Computed values

Q: What does r²SCAN give for Ga3Mg [Pm-3m]?
A: The real dielectric function ε1(633 nm) is -47 and the imaginary part of the dielectric constant at a wavelength of 633 nm is 18.

Task: estimate the r²SCAN result for ordered Ba0.75Sr0.25 [P4/mmm].
Answer: real dielectric function ε1(633 nm) -4.5 and imaginary part of the dielectric constant at a wavelength of 633 nm 7.1

Task: estimate the r²SCAN result for PdSrTl2 [Cmcm].
Answer: real dielectric function ε1(633 nm) -3.0 and imaginary part of the dielectric constant at a wavelength of 633 nm 17

Q: What does r²SCAN give for CuLuSi [P6_3/mmc]?
A: The real dielectric function ε1(633 nm) is -10 and the imaginary part of the dielectric constant at a wavelength of 633 nm is 21.

Task: estimate the r²SCAN result for PdPrSb [P6_3/mmc].
Answer: real dielectric function ε1(633 nm) 1.2 and imaginary part of the dielectric constant at a wavelength of 633 nm 19

Task: estimate the r²SCAN result for HgPuRh [Cmcm].
Answer: real dielectric function ε1(633 nm) -0.93 and imaginary part of the dielectric constant at a wavelength of 633 nm 21

Q: What does r²SCAN give for Zr6RuSn2 [P-62m]?
A: The real dielectric function ε1(633 nm) is -0.17 and the imaginary part of the dielectric constant at a wavelength of 633 nm is 20.

Q: What does r²SCAN give for Ta2V4W5 [P-1]?
A: The real dielectric function ε1(633 nm) is -0.80 and the imaginary part of the dielectric constant at a wavelength of 633 nm is 24.

Task: estimate the r²SCAN result for Pd2IrSe2 [Ibam].
Answer: real dielectric function ε1(633 nm) 2.5 and imaginary part of the dielectric constant at a wavelength of 633 nm 20

Task: estimate the r²SCAN result for Nb2Ta5W [Pbam].
Answer: real dielectric function ε1(633 nm) -6.4 and imaginary part of the dielectric constant at a wavelength of 633 nm 24

Task: estimate the r²SCAN result for AgLa2Ni4Si3 [P-4m2].
Answer: real dielectric function ε1(633 nm) 0.06 and imaginary part of the dielectric constant at a wavelength of 633 nm 18

Task: estimate the r²SCAN result for Sc3PtGa2AlGe2 [Amm2].
Answer: real dielectric function ε1(633 nm) 12 and imaginary part of the dielectric constant at a wavelength of 633 nm 21